[LDA] parallel bilayer of MgBr2 on GaSe midway between AbbA BcA and AbbA CaB stacking, stacking notation starts at the bottom, capitals mark anions, common in-plane lattice imposed on the layers (remark: not checked against measurements): stacking energy relative to AbbA BcA = 11.86 meV per unit cell, distance from the top atomic plane of the lower layer to the bottom atomic plane of the upper layer = 3.285 Å, electrostatic potential difference (vacuum above minus vacuum below) = 112.1 mV